{"formula": "N_i migration along the (011) twin boundary of MnP-structure NiSi", "xc": "r2SCAN", "remark": "not checked against measurements; some host atoms leave their sites in the lowest form", "migration barrier (along [100]) [eV]": 1.22, "migration barrier (along [01-1]) [eV]": 1.22, "migration barrier in the easiest direction minus the bulk's [eV]": 0.33, "migration barrier in the easiest direction minus the bulk's, plus the segregation energy [eV]": -0.15}
{"formula": "Ni₂Al₃", "sg": "P3̄m1, trigonal", "case": "Al vacancy (V(Al)) diffusion, diffusion of the material's own atoms", "xc": "r2SCAN", "remark": "not checked against measurements; activation energies built on it missed their lab check", "migration barrier (within the (001) plane) [eV]": 0.73, "upper bound on the migration barrier (in all three dimensions) [eV]": 1.04}
{"formula": "diffusion of the pair of substitutional Mo and a vacancy on Ti sites along the (011) twin boundary in C54 TiSi2", "case": "axes ordered a < b < c", "xc": "r2SCAN", "remark": "not checked against measurements; a path might leave an antisite behind", "migration barrier (along [100]) [eV]": 5.09, "migration barrier in the easiest direction minus the bulk's [eV]": -0.81, "migration barrier in the easiest direction minus the bulk's, plus the segregation energy [eV]": -1.22}
{"formula": "zinc-blende ZnS", "sg": "F-43m", "case": "Mg migration by the vacancy mechanism, path: the lowest for long-range travel, on Zn's site, paired with a vacancy of Zn, charge -2", "xc": "HSE06", "remark": "not checked against measurements", "migration barrier [eV]": 1.32}
{"formula": "titanium monosilicide (TiSi)", "sg": "Pnma, orthorhombic", "case": "interstitial Mn diffusion, b < c < a", "xc": "PBEsol on r2SCAN geometries", "remark": "not checked against measurements", "migration barrier (along [010]) [eV]": 1.27, "migration barrier (in all three dimensions) [eV]": 2.00, "solution energy at the highest saddle (against bulk Mn) [eV]": 3.97}
{"formula": "tantalum metal (Ta)", "sg": "Im3̄m, cubic", "case": "V(Ta)-mediated Re(Ta) diffusion, path: the lowest for long-range travel", "xc": "RPBE", "migration barrier [eV]": 1.89}
{"formula": "TaN", "sg": "P-62m", "case": "Si migration by the interstitial mechanism", "xc": "RPBE on r2SCAN geometries", "remark": "not checked against measurements; a lower path may be missing", "migration barrier (along [001]) [eV]": 3.27, "upper bound on the migration barrier (in all three dimensions) [eV]": 3.46, "migration barrier as a true interstitial, never resting on a host atom's site [eV]": 1.00}
{"formula": "disilicon dinitride oxide (Si₂N₂O)", "sg": "Cmc2₁, orthorhombic", "case": "interstitial Hf diffusion, path: the lowest for long-range travel along one line, charge +2", "xc": "HSE06", "remark": "not checked against measurements", "migration barrier [eV]": 1.27, "migration volume (positive if pressure raises the barrier) [Å³]": 4.0}